DFT results

## AgNbGe2 (space group P4/nmm, #129)
PET-OMat-S (machine-learned potential) results
average volume per atom: 17.2 Å³ per atom

## ordered Al0.5Ga1.5S2Se (space group Cm, #8)
DFT-r2SCAN results
average volume per atom: 24.8 Å³ per atom

## W3TaB4 (space group Cm, #8)
DFT-r2SCAN results
average volume per atom: 10.6 Å³ per atom

## La3GaO (space group C2/m)
MACE-MPA-0 (machine-learned potential) results
average volume per atom: 29.4 Å³ per atom